Simulation summary

compound; symmetry; case; theory; mean isomer shift against Ir metal [mm/s]
Mg5Ir6Sn; Cmmm; Ir-193 Mossbauer data; DFT (r2SCAN); -0.56
Zr2Ir5AlB2; P4/mbm; Ir-193 Mossbauer data; DFT (r2SCAN); 0.05
ScMg3Ir8; P3m1; Ir-193 Mossbauer data; DFT (r2SCAN); 1.04
Mn2Ir9Zn; P4/mmm; Ir-193 Mossbauer data; DFT (r2SCAN); 0.30
Mg4Ir2SnGe; P-6m2; Ir-193 Mossbauer data; DFT (r2SCAN); 0.15
La2NiIr4Sn3; P-4m2; Ir-193 Mossbauer data; DFT (r2SCAN); -0.09
MnIr5Al4; P4/mmm; Ir-193 Mossbauer data; DFT (r2SCAN); -0.42
Ir3Zn22; C2/m; Ir-193 Mossbauer data; DFT (r2SCAN); -0.56
RhIr5; Cmmm; Ir-193 Mossbauer data; DFT (r2SCAN); 0.17
NiIr5Ga6; P2/m; 193Ir Mössbauer spectrum; DFT (r2SCAN); -0.95
Y3Ir3Ga; Cmcm; Ir-193 Mossbauer data; DFT (r2SCAN); 1.46
Ta4Ir5Al; Pmmm; Ir-193 Mossbauer data; DFT (r2SCAN); 0.75
CoIr3; Pmm2; 193Ir Mössbauer spectrum; DFT (r2SCAN); 0.30
Ba3Ir3In; Cmcm; Ir-193 Mossbauer data; DFT (r2SCAN); 1.58
SnIr3Te5; P2/m; Ir-193 Mossbauer data; DFT (r2SCAN); -0.75
ScIr6Si4; P-6m2; Ir-193 Mossbauer data; DFT (r2SCAN); -0.46
ZrTaIr6; P4/mmm; Ir-193 Mossbauer data; DFT (r2SCAN); 0.55
Nb4WIr5; P4/mmm; Ir-193 Mossbauer data; DFT (r2SCAN); 1.03
Y2Ir5Ga4; Fmmm; Ir-193 Mossbauer data; DFT (r2SCAN); -0.07
Zr2CrCoIr2Al2; P-4m2; Ir-193 Mossbauer data; DFT (r2SCAN); 0.83
MgHf2MnIr2Al2; P-4m2; Ir-193 Mossbauer data; DFT (r2SCAN); 0.89
MgIr2Si2; P4/nmm; Ir-193 Mossbauer data; DFT (r2SCAN); 0.84
Ra4LaIr3O12; C2/m; Ir-193 Mossbauer data; DFT (r2SCAN); -0.53
Y2Zr5Ir3; Cmc21; Ir-193 Mossbauer data; DFT (r2SCAN); 2.39